Calculated properties

- TiMnCoSn (F-43m): PBEsol+DMFT computed bandgap 0.00 eV
- U$_2$Ir$_2$In (P4/mbm): PBEsol+SOC computed bandgap 0.00 eV
- RbNaPb2As2 (P3m1), (11-20) surface, 8.5 Å film: HSE06 computed bandgap 0.66 eV
- TiMoC (R3m): LDA computed bandgap 0.00 eV
- In$_5$N$_2$As$_2$Sb (R3m), (11-20) slab, 6.0 Å film: PBEsol (remark: doubtful: the gap is so narrow that the bands may be crossed or inverted) computed bandgap 0.11 eV
- Sr$_2$ZnNBi (P2$_1$/m): HISS computed bandgap 0.97 eV
- Sc$_3$Rh$_2$PdGa$_3$ (P-62m), (10-10) slab, 6.2 Å film: HSE06 computed bandgap 0.00 eV
- SrCuInS$_3$ (P2$_1$/m), (001) slab, 8.1 Å film: r²SCAN computed bandgap 0.78 eV
- Ta2W (I4/mmm): HSE06 computed bandgap 0.00 eV
- Ag$_7$Cu (P4/mmm), (110) slab, 4.0 Å film: r²SCAN computed bandgap 0.00 eV
- Nb$_2$V$_4$MoMn (Cmmm): PBEsol computed bandgap 0.00 eV
- Ni$_3$Al$_3$Ga (R-3m): vdW-DF3-opt1 computed bandgap 0.00 eV